Formula	Symmetry	System	Theory	E_surf [J m-2]
NbW4Mo(100) slab	C2/m	15.5 Å film	r2SCAN+SOC	3.67